* orthorhombic RuCoAl [#63], biaxially strained by +3% in the (001) plane: DFT (PBEsol) first-shell Ru bond distance (max.) 2.994 Å, relative change in the (001) interplanar spacing -1.913 %
* monoclinic RuCo [#6], biaxially strained by +0.75% in the (001) plane: DFT (PBEsol) first-shell Ru bond distance (max.) 2.625 Å, relative change in the (001) interplanar spacing -0.362 %
* orthorhombic WRuO₄ [#65], biaxially strained by -2% in the (010) plane: DFT (PBEsol) first-shell Ru bond distance (max.) 1.989 Å, relative change in the (010) interplanar spacing 0.789 %
* marcasite-type ruthenium diantimonide, biaxially strained by +2.4% in the (001) plane: DFT (PBE) first-shell Ru bond distance (max.) 2.711 Å, relative change in the (001) interplanar spacing -1.104 %
* orthorhombic TiTa₂NbRu₄ [#65], pressure: 16 GPa: DFT (PBE) first-shell Ru bond distance (max.) 3.238 Å, relative change in volume ΔV/V0 -5.720 %
* Ru2Cl3Br3 [Amm2], +3% uniaxial strain along [100]: rev-vdW-DF2 first-shell Ru bond distance (max.) 2.493 Å, mean ε_trans -0.686 %
* RuPtS4 [Cmmm]: DFT (PBEsol) first-shell Ru bond distance (max.) 2.330 Å
* orthorhombic RuWO₅ [#38], biaxially strained by +0.75% in the (010) plane: DFT (r2SCAN) first-shell Ru bond distance (max.) 2.121 Å, relative change in the (010) interplanar spacing -0.316 %
* monoclinic Sr₂ZrRuO₆ [#12], -0.75% strain applied along the [100] axis: DFT (PBEsol) first-shell Ru bond distance (max.) 1.974 Å, mean ε_trans 0.235 %
* orthorhombic Zr₃WRu₂Si₃ [#38]: DFT (PBE) first-shell Ru bond distance (max.) 3.057 Å
* orthorhombic RuIr₂NbO₈ [#35], +0.8% strain applied along the [001] axis: DFT (PBE) first-shell Ru bond distance (max.) 2.021 Å, mean ε_trans -0.321 %
* OsRuB4 [Pmm2], -2% biaxial strain in the (001) plane: DFT (PBEsol) first-shell Ru bond distance (max.) 2.275 Å, relative change in the (001) interplanar spacing 0.787 %
* monoclinic SrRuO₃ (SRO) [#12], biaxially strained by -2% in the (100) plane: DFT (PBE) first-shell Ru bond distance (max.) 2.034 Å, relative change in the (100) interplanar spacing 3.340 %
* orthorhombic Nb₃Ru₆Co₂Ni [#25], pressure: 12 GPa: DFT (PBE) first-shell Ru bond distance (max.) 2.729 Å, relative change in volume ΔV/V0 -4.200 %
* marcasite-type ruthenium diphosphide, pressure: 4 GPa: DFT (PBEsol) first-shell Ru bond distance (max.) 2.353 Å, relative change in volume ΔV/V0 -1.866 %
* monoclinic Ru₃IrO₈ [#12], biaxially strained by +0.75% in the (001) plane: DFT (r2SCAN) first-shell Ru bond distance (max.) 2.001 Å, relative change in the (001) interplanar spacing -1.100 %
* monoclinic RuCo₃Si₈ [#12], pressure: 5 GPa: DFT (PBE) first-shell Ru bond distance (max.) 2.446 Å, relative change in volume ΔV/V0 -2.619 %
* orthorhombic NbRuRhCo [#47], biaxially strained by +4.5% in the (001) plane: DFT (PBEsol) first-shell Ru bond distance (max.) 2.769 Å, relative change in the (001) interplanar spacing -4.185 %
* RuCo2Si6 [Immm], at 2.5 GPa: DFT (PBEsol) first-shell Ru bond distance (max.) 2.425 Å, relative change in volume ΔV/V0 -1.269 %
* RuIrO4 [Cmmm], -2.25% biaxial strain in the (100) plane: DFT (r2SCAN) first-shell Ru bond distance (max.) 1.952 Å, relative change in the (100) interplanar spacing 1.320 %
* orthorhombic RuV₂WO₁₀ [#31]: DFT (r2SCAN) first-shell Ru bond distance (max.) 1.834 Å
* Ru2Br3I3 [Amm2], +2.4% biaxial strain in the (100) plane: PBE+D3(BJ) first-shell Ru bond distance (max.) 2.975 Å, relative change in the (100) interplanar spacing -0.500 %
* orthorhombic Ru₃Pt [#44]: DFT (r2SCAN) first-shell Ru bond distance (max.) 2.738 Å
* monoclinic RuPdNi₂Ge₄ [#6], biaxially strained by +0.75% in the (100) plane: DFT (PBE) first-shell Ru bond distance (max.) 2.575 Å, relative change in the (100) interplanar spacing -0.888 %
* orthorhombic SrHfRu₂Ge₂ [#31]: DFT (PBE) first-shell Ru bond distance (max.) 3.185 Å
* TiNbRu2 [Pmma], -1% biaxial strain in the (001) plane: DFT (PBE) first-shell Ru bond distance (max.) 3.086 Å, relative change in the (001) interplanar spacing 1.038 %
* monoclinic Ru₂Rh [#15], -2.4% strain applied along the [001] axis: DFT (r2SCAN) first-shell Ru bond distance (max.) 2.720 Å, mean ε_trans 0.760 %
* Ru3Ir [Imm2], -1.6% biaxial strain in the (100) plane: DFT (PBEsol) first-shell Ru bond distance (max.) 2.729 Å, relative change in the (100) interplanar spacing 1.112 %
* orthorhombic KLaRu₂O₆ [#38]: DFT (PBEsol) first-shell Ru bond distance (max.) 2.056 Å
* orthorhombic BaSrRu₂O₆ [#38], -0.5% strain applied along the [001] axis: DFT (PBEsol) first-shell Ru bond distance (max.) 2.043 Å, mean ε_trans 0.132 %
* RuOS [Pmn21], +1.6% biaxial strain in the (001) plane: DFT (PBEsol) first-shell Ru bond distance (max.) 2.276 Å, relative change in the (001) interplanar spacing -1.400 %
* monoclinic Mo₃Ru₃Al₅ [#8], biaxially strained by +1.2% in the (001) plane: DFT (PBEsol) first-shell Ru bond distance (max.) 2.869 Å, relative change in the (001) interplanar spacing -1.296 %